First-principles data

1. wurtzite GaN [P63mc], Ag on Ga's site, in its lowest form at each charge: HSEsol (remark: not checked against measurements) relaxation volume for q = -1, EF at the VBM 7.5 Å3, charge-state -1 relaxation volume, Fermi level pinned to the conduction band edge 1.7 Å3, gradient of formation energy against tensile biaxial strain, (001) plane, charge -1, p-type limit (EF at VBM) -176 meV/%, ∂E_form/∂ε for [100] uniaxial loading with free lateral relaxation, tensile strain positive, charge -1, Fermi energy at the VBM -59 meV/%